First-principles data

We ran rev-vdW-DF2 on the reaction 12 NiSi2(s) + Ni(Me-amd)2(g) → Si3N4(s) + 13 NiSi(s) + 8 SiC(s) + 9 H2(g) (Me-amd: N,N'-dimethylacetamidinate) (remark: this method missed its lab check, putting depositions too far uphill) and found that its ΔE_rxn (electronic) is -12.67 eV, its ΔG_rxn (200 °C, each gas at 1 bar) is -17.75 eV, its ΔG_rxn (300 °C, each gas at 1 bar) is -18.40 eV and its ΔG_rxn (400 °C, each gas at 1 bar) is -19.08 eV.
We ran r²SCAN+rVV10//rev-vdW-DF2 on the reaction Rh(C2H4)2(acac)(g) + 9/4 HCHO(g) → Rh(s) + 7/2 C2H4(g) + 17/4 CO(g) + 11/4 H2(g) (acac: acetylacetonate) (remark: this method missed its lab check, putting depositions too far uphill) and found that its ΔE_rxn (electronic) is 5.19 eV, its ΔG_rxn (200 °C, each gas at 1 bar) is -0.69 eV, its ΔG_rxn (300 °C, each gas at 1 bar) is -1.74 eV and its ΔG_rxn (400 °C, each gas at 1 bar) is -2.78 eV.
We ran RPBE//rev-vdW-DF2 on the reaction Mo(N(CH3)2)4(g) + 8 O2(g) → Mo(s) + 8 CO2(g) + 12 H2(g) + 2 N2(g) (remark: this method missed its lab check, putting depositions too far uphill) and found that its ΔE_rxn (electronic) is -29.34 eV, its ΔG_rxn (200 °C, each gas at 1 bar) is -38.99 eV, its ΔG_rxn (300 °C, each gas at 1 bar) is -40.55 eV and its ΔG_rxn (400 °C, each gas at 1 bar) is -42.13 eV.
When the reaction RhH(PF3)4(g) + AlH3(N(CH3)3)(g) → RhAl(s) + N(CH3)3(g) + 4 PF3(g) + 2 H2(g) is calculated with rev-vdW-DF2 (remark: this method missed its lab check, putting depositions too far uphill), the ΔE_rxn (electronic) is -0.23 eV, the ΔG_rxn (200 °C, each gas at 1 bar) is -3.91 eV, the ΔG_rxn (300 °C, each gas at 1 bar) is -4.61 eV and the ΔG_rxn (400 °C, each gas at 1 bar) is -5.30 eV.
When the reaction MoO2Cl2(g) + 5/2 Si2H6(g) → MoSi2(s) + SiCl2(g) + 2 SiO(g) + 15/2 H2(g) is calculated with optB88-vdW//rev-vdW-DF2 (remark: this method missed its lab check, putting depositions too far uphill), the ΔE_rxn (electronic) is 1.34 eV, the ΔG_rxn (200 °C, each gas at 1 bar) is -2.81 eV, the ΔG_rxn (300 °C, each gas at 1 bar) is -3.59 eV and the ΔG_rxn (400 °C, each gas at 1 bar) is -4.38 eV.
When the reaction Ir(EtCp)(cod)(g) + AlH(CH3)2(g) → IrAl(s) + 17/7 cyclo[C(CCH2)CHCHCHCH](g) + 47/7 H2(g) (cod: 1,5-cyclooctadiene) is calculated with RPBE//rev-vdW-DF2 (remark: this method missed its lab check, putting depositions too far uphill), the ΔE_rxn (electronic) is 4.99 eV, the ΔG_rxn (200 °C, each gas at 1 bar) is -0.93 eV, the ΔG_rxn (300 °C, each gas at 1 bar) is -1.89 eV and the ΔG_rxn (400 °C, each gas at 1 bar) is -2.86 eV.
When the reaction Ru(PF3)5(g) + 5/2 O2(g) → Ru(s) + 5 POF3(g) is calculated with r²SCAN+rVV10//rev-vdW-DF2 (remark: this method missed its lab check, putting depositions too far uphill), the ΔE_rxn (electronic) is -12.12 eV, the ΔG_rxn (200 °C, each gas at 1 bar) is -13.00 eV, the ΔG_rxn (300 °C, each gas at 1 bar) is -13.18 eV and the ΔG_rxn (400 °C, each gas at 1 bar) is -13.35 eV.
When the reaction Ti(C6H6)2(g) + 3 [Al(CH3)2Cl]2(g) + 9/2 H2(g) → Al3Ti(s) + 3 Al(CH3)Cl2(g) + 2 C6H6(g) + 9 CH4(g) is calculated with rev-vdW-DF2 (remark: this method missed its lab check, putting depositions too far uphill), the ΔE_rxn (electronic) is -3.11 eV, the ΔG_rxn (200 °C, each gas at 1 bar) is -5.82 eV, the ΔG_rxn (300 °C, each gas at 1 bar) is -6.49 eV and the ΔG_rxn (400 °C, each gas at 1 bar) is -7.12 eV.